Computed values

| Formula | System | Theory | Result |
|---|---|---|---|
| c-In2O3 | Zn dopant on an In site (Zn_In), Wyckoff 24d, CN = 6 (O), d_avg = 2.19 Å | r2SCAN meta-GGA | d_min(Zn–O), q = -1 2.08 Å; magnitude of the Zn displacement from its lattice site for defect charge -1 0.02 Å |
| trigonal YOF | Zn in an interstitial position (Zn_i) | r2SCAN meta-GGA | d_min(Zn–O), q = +2 1.90 Å |